DFT results

Within r2SCAN+rVV10, RbNpSeS in R3m is found to have an effective mass of holes in the a–b plane of 0.96 m_0.
Within r2SCAN, hexagonal BaAl2O4 in P63 is found to have an effective mass of holes in the a–b plane of 27 m_0 and an effective mass of holes in the c direction of 2.7 m_0.
Within r2SCAN, wöhlerite (Na2Ca4ZrNbSi4O17F) is found to have a hole effective mass along a of 8.1 m_0 and a m_h* along b of 8.6 m_0.
Cs4PtS in P4/mmm was studied in r2SCAN, where its effective mass of holes in the a–b plane equals 7.6 m_0 and its effective mass of holes in the c direction equals 21 m_0.
VP3O9 in Cc was studied in r2SCAN+U, where its hole mass 5° off the bc-plane normal equals 4.8 m_0 and its m_h* (5° from c) equals 37 m_0.
CuSnBr3 in C2/m was studied in r2SCAN+rVV10, where its m_h* along b equals 3.0 m_0, its m_h* (⊥ ab plane) equals 14 m_0 and its hole effective mass along a equals 19 m_0.
Within r2SCAN+rVV10, C12H14Br2SiZr in C2/c is found to have an effective mass of holes in the c direction of 2.8 m_0 and a m_h* along b of 3.1 m_0.
Within r2SCAN+rVV10, C12H10N4O2 in P21/c is found to have a m_h* along b of 4.6 m_0, a m_h* (2° from c) of 15 m_0 and a hole mass 2° off the bc-plane normal of 18 m_0.
Cs3Mo2Cl9 in P63/mmc was studied in r2SCAN+U+rVV10, where its effective mass of holes in the a–b plane equals 4.4 m_0.
Within r2SCAN, Nb2O(PO4)2 in Cmce is found to have a m_h* along b of 2.5 m_0, a hole effective mass along a of 13 m_0 and an effective mass of holes in the c direction of 34 m_0.
Within r2SCAN, Bi3AuO6 in Cmc21 is found to have a hole effective mass along a of 1.9 m_0, an effective mass of holes in the c direction of 5.8 m_0 and a m_h* along b of 7.6 m_0.
Li8Mn2Pa2O11 in P1 was studied in r2SCAN+U, where its effective hole mass m_h parallel to [110] equals 2.8 m_0 and its effective mass of holes at an angle of 6° to [1−10] equals 15 m_0.